Calculated properties

Crystal  Space group  Theory  Result
orthorhombic CaHfO3  Pnma  HSE  complexity factor of the electrons in HSE06 0.9; electron mass in HSE06, in the lightest direction 0.71 mₑ; electron mass in HSE06, in the heaviest direction 1.20 mₑ; least vertical distance from the electrons' band to the next, near its edge, in HSE06 0.09 eV; assured complexity factor of the electrons in HSE06 0.9; assured density-of-states mass of the electrons in HSE06 0.87 mₑ
double perovskite Sr2MgUO6  -  HSE  complexity factor of the electrons in HSE06 0.0; least vertical distance from the electrons' band to the next, near its edge, in HSE06 0.00 eV; assured complexity factor of the electrons in HSE06 0.0; assured density-of-states mass of the electrons in HSE06 14.79 mₑ; least vertical distance from the electrons' band to the next, near its edge, in HSE06, up to 5 eV 0.00 eV
orthorhombic BaTe2O6  No. 63  HSE  complexity factor of the electrons in HSE06 1.1; electron mass in HSE06, in the lightest direction 0.68 mₑ; electron mass in HSE06, in the heaviest direction 1.57 mₑ; least vertical distance from the electrons' band to the next, near its edge, in HSE06 1.5 eV; assured complexity factor of the electrons in HSE06 1.1; assured density-of-states mass of the electrons in HSE06 1.15 mₑ
orthorhombic MgZr2O5  No. 63  HSE  complexity factor of the electrons in HSE06 1.5; electron mass in HSE06, in the lightest direction 0.77 mₑ; electron mass in HSE06, in the heaviest direction 3.85 mₑ; least vertical distance from the electrons' band to the next, near its edge, in HSE06 0.00 eV; assured complexity factor of the electrons in HSE06 1.5; assured density-of-states mass of the electrons in HSE06 2.14 mₑ
InTa3O9  C2/c  HSE  complexity factor of the electrons in HSE06 1.9; electron mass in HSE06, in the lightest direction 1.76 mₑ; electron mass in HSE06, in the heaviest direction 5.43 mₑ; least vertical distance from the electrons' band to the next, near its edge, in HSE06 0.16 eV; assured complexity factor of the electrons in HSE06 1; assured density-of-states mass of the electrons in HSE06 2.59 mₑ
monoclinic CaNb2O6  No. 14  HSE  complexity factor of the electrons in HSE06 2.5; electron mass in HSE06, in the lightest direction 1.44 mₑ; electron mass in HSE06, in the heaviest direction 12.54 mₑ; least vertical distance from the electrons' band to the next, near its edge, in HSE06 0.01 eV; assured complexity factor of the electrons in HSE06 2.5; assured density-of-states mass of the electrons in HSE06 3.76 mₑ
orthorhombic Sr3Zr2O7  No. 68  HSE  complexity factor of the electrons in HSE06 1.6; electron mass in HSE06, in the lightest direction 0.80 mₑ; electron mass in HSE06, in the heaviest direction 1.31 mₑ; least vertical distance from the electrons' band to the next, near its edge, in HSE06 0.03 eV; assured complexity factor of the electrons in HSE06 1.6; assured density-of-states mass of the electrons in HSE06 1.25 mₑ
rhombohedral La6UO12  No. 148  HSE  complexity factor of the electrons in HSE06 0.1; least vertical distance from the electrons' band to the next, near its edge, in HSE06 0.65 eV; assured complexity factor of the electrons in HSE06 0.1; assured density-of-states mass of the electrons in HSE06 10.02 mₑ; least vertical distance from the electrons' band to the next, near its edge, in HSE06, up to 5 eV 0.65 eV
rhombohedral Sc6TeO12  No. 148  HSE  complexity factor of the electrons in HSE06 0.9; electron mass in HSE06, in the lightest direction 1.51 mₑ; electron mass in HSE06, in the heaviest direction 5.43 mₑ; least vertical distance from the electrons' band to the next, near its edge, in HSE06 0.93 eV; assured complexity factor of the electrons in HSE06 0.9; assured density-of-states mass of the electrons in HSE06 1.92 mₑ
wurtzite ZnO  P63mc  HSE  complexity factor of the electrons in HSE06 1; electron mass in HSE06, in the lightest direction 0.25 mₑ; electron mass in HSE06, in the heaviest direction 0.26 mₑ; assured complexity factor of the electrons in HSE06 1; assured density-of-states mass of the electrons in HSE06 0.25 mₑ; least vertical distance from the electrons' band to the next, near its edge, in HSE06, up to 5 eV 4.57 eV
monoclinic InP3O9  No. 9  HSE  complexity factor of the electrons in HSE06 1; electron mass in HSE06, in the lightest direction 0.57 mₑ; electron mass in HSE06, in the heaviest direction 0.63 mₑ; least vertical distance from the electrons' band to the next, near its edge, in HSE06 1.36 eV; assured complexity factor of the electrons in HSE06 1; assured density-of-states mass of the electrons in HSE06 0.59 mₑ
MgZrO3  R3c  HSE  complexity factor of the electrons in HSE06 6.5; electron mass in HSE06, in the lightest direction 1.86 mₑ; electron mass in HSE06, in the heaviest direction 2.33 mₑ; least vertical distance from the electrons' band to the next, near its edge, in HSE06 0.03 eV; assured complexity factor of the electrons in HSE06 6.5; assured density-of-states mass of the electrons in HSE06 6.97 mₑ
CaAl4O7  C2/c  HSE  complexity factor of the electrons in HSE06 1; electron mass in HSE06, in the lightest direction 0.42 mₑ; electron mass in HSE06, in the heaviest direction 0.45 mₑ; least vertical distance from the electrons' band to the next, near its edge, in HSE06 2.49 eV; assured complexity factor of the electrons in HSE06 1; assured density-of-states mass of the electrons in HSE06 0.43 mₑ
2H-SiC  -  HSE  complexity factor of the electrons in HSE06 2.1; electron mass in HSE06, in the lightest direction 0.25 mₑ; electron mass in HSE06, in the heaviest direction 0.42 mₑ; assured complexity factor of the electrons in HSE06 2.1; assured density-of-states mass of the electrons in HSE06 0.56 mₑ
MgGeO3 ilmenite  -  HSE  complexity factor of the electrons in HSE06 1; electron mass in HSE06, in the lightest direction 0.34 mₑ; electron mass in HSE06, in the heaviest direction 0.39 mₑ; assured complexity factor of the electrons in HSE06 1; assured density-of-states mass of the electrons in HSE06 0.35 mₑ; least vertical distance from the electrons' band to the next, near its edge, in HSE06, up to 5 eV 3.11 eV
Pb6GeO8  F-43m  HSE  complexity factor of the electrons in HSE06 3.8; electron mass in HSE06, in the lightest direction 0.55 mₑ; electron mass in HSE06, in the heaviest direction 0.55 mₑ; least vertical distance from the electrons' band to the next, near its edge, in HSE06 0.80 eV; assured complexity factor of the electrons in HSE06 3.8; assured density-of-states mass of the electrons in HSE06 1.33 mₑ